Formula & Space group & Case & Functional & Result \\
\hline
ordered W$_{0.75}$Mo$_{0.25}$O$_{3}$ & P4, tetragonal & - & DFT-PBEsol & lowest optical phonon at the zone centre (negative if imaginary) -203.2 cm⁻¹ \\
RuNi & R-3m & +3% biaxial strain in the (0001) plane & LAK & volume 13.3 Å³/atom \\